Simulation summary

Hf4S5Te3 (P3m1), on the lattice of Ti4S5Te3; MVS; density of states within about 0.4 eV of the Fermi level 0.232 states/eV per atom
tetragonal InGa₂AlP₄ (I-42m); HSE06 (remark: without LO-TO splitting); top optical phonon 451 cm-1
Zn4S2SeTe (Amm2); PBEsol; lowest optical phonon at the zone centre (negative if imaginary) 46.74 cm⁻¹
V5MoN6 (P-62m); PET-OMat-S (machine-learned potential); lowest optical phonon at the zone centre (negative if imaginary) 267.8 cm⁻¹